{"compound": "NiZr2N2(110)", "space_group": "I4/mmm", "system": "spin polarization neglected", "method": "r²SCAN", "electron work function [eV]": 3.09}
{"compound": "pentavanadium trisilicide(211)", "space_group": "I4/mcm", "method": "PBEsol", "electron work function [eV]": 4.52}
{"compound": "LaRuSi(001)", "space_group": "P4/nmm", "method": "r²SCAN+rVV10", "electron work function [eV]": 2.47}
{"compound": "TmPt3Si2", "space_group": "C2/m", "system": "(11-3) surface", "method": "r²SCAN", "electron work function [eV]": 4.56}
{"compound": "Sc2InTe(10-12)", "space_group": "P63/mmc", "method": "r²SCAN+rVV10", "electron work function [eV]": 3.20}
{"compound": "Sc2SiP", "space_group": "Cmcm", "system": "(101) surface", "method": "r²SCAN+rVV10", "electron work function [eV]": 4.08}
{"compound": "Heusler Ir2MnGa(110)", "method": "r²SCAN", "electron work function [eV]": 4.91}
{"compound": "Co2PdNb4Te12(40-1)", "space_group": "C2/m", "system": "spin polarization neglected", "method": "r²SCAN+rVV10", "electron work function [eV]": 4.83}
{"compound": "Ti3Si(111)", "space_group": "P42/n", "method": "r²SCAN", "electron work function [eV]": 3.71}
{"compound": "LiHfAl6(113)", "space_group": "P4/mmm", "method": "r²SCAN", "electron work function [eV]": 4.24}
{"compound": "C14 YOs2(10-10)", "space_group": "P63/mmc", "method": "r²SCAN+rVV10", "electron work function [eV]": 3.24}
{"compound": "Ag4Al3(110)", "space_group": "Immm", "method": "r²SCAN", "electron work function [eV]": 4.53}
{"compound": "BiPdS(201)", "space_group": "P213", "method": "r²SCAN", "electron work function [eV]": 4.62}
{"compound": "Ti2Ge3Si(102)", "space_group": "Pmma", "method": "PBEsol", "electron work function [eV]": 4.72}
{"compound": "Y2ThN(013)", "space_group": "Immm", "method": "r²SCAN+rVV10", "electron work function [eV]": 3.55}
{"compound": "V4Ru5Zn", "space_group": "R-3m", "system": "(11-20) surface", "method": "r²SCAN", "electron work function [eV]": 4.71}
{"compound": "YScO2(01-12)", "space_group": "R-3m", "method": "r²SCAN+rVV10", "electron work function [eV]": 2.42}
{"compound": "Y6C2N(40-1)", "space_group": "C2/m", "method": "LDA", "electron work function [eV]": 3.34}
{"compound": "Tb2Ni2Al(131)", "space_group": "Cmmm", "system": "spin polarization neglected", "method": "r²SCAN", "electron work function [eV]": 3.54}
{"compound": "Ti5Si3B(21-30)", "space_group": "P63/mcm", "method": "r²SCAN", "electron work function [eV]": 4.50}
{"compound": "Sm3Pd2Ge3(010)", "space_group": "Cmcm", "method": "r²SCAN", "electron work function [eV]": 3.29}
{"compound": "AlB2-type tantalum diboride(11-22)", "space_group": "P6/mmm", "observed": "TaB2 (P6/mmm): work function = 4.09 eV (298 K)", "method": "r²SCAN", "electron work function [eV]": 4.29}
{"compound": "ScNiP(112)", "space_group": "Pnma", "system": "spin polarization neglected", "method": "PBEsol", "electron work function [eV]": 3.94}
{"compound": "Hf2Au(103)", "space_group": "I4/mmm", "method": "r²SCAN", "electron work function [eV]": 4.04}
{"compound": "Ta11VN12(10-10)", "space_group": "R32", "method": "r²SCAN", "electron work function [eV]": 4.68}
{"compound": "Ti2Ir6B", "space_group": "Fm-3m", "system": "(110) surface", "method": "r²SCAN", "electron work function [eV]": 4.64}
{"compound": "Zr2TiC2(101)", "space_group": "C2/m", "method": "r²SCAN", "electron work function [eV]": 3.38}
{"compound": "Sc2Pt(001)", "space_group": "Pnma", "method": "r²SCAN", "electron work function [eV]": 3.07}
{"compound": "beta-yttrium trialuminide(0001)", "space_group": "R-3m", "method": "PBEsol", "electron work function [eV]": 4.04}
{"compound": "MnCo8", "space_group": "I4/mmm", "system": "(301) surface", "method": "r²SCAN", "electron work function [eV]": 4.87}
{"compound": "Yb3PbO(110)", "space_group": "Pm-3m", "method": "r²SCAN", "electron work function [eV]": 3.45}
{"compound": "PtAg2(01-11)", "space_group": "P-3m1", "method": "r²SCAN", "electron work function [eV]": 4.74}